First-principles data

At the GGA-PBE level, inverse perovskite LiSrH3 in Pm-3m shows a volume of 11.0 Å³ per atom. According to r²SCAN+rVV10, TiCCl4F4 in P-1 has a volume of 19.1 Å³ per atom. According to r²SCAN+U, orthorhombic CuCrF6 in P2221, no. 17 has a volume of 10.6 Å³ per atom. At the r²SCAN level, monoclinic ordered NaGe0.5Si0.5 in C2/c, no. 15 (spin polarization neglected) shows a volume of 24.1 Å³ per atom.